{"compound": "trigonal Ca₂VI₆ (calcium vanadium iodide)", "space_group": "P-31m", "method": "PET-OMat-S+D3(BJ) (machine-learned potential)", "elastic tensor component C44 [GPa]": 4.28, "ω_max(Γ) of the simulation cell [cm⁻¹]": 212.7, "Poisson's ratio (Voigt–Reuss–Hill average)": 0.279}
{"compound": "tetragonal In₂GaAlP₄ (indium gallium aluminum phosphide)", "space_group": "I-4", "method": "PBEsol", "atomic volume [A^3/atom]": 22.6}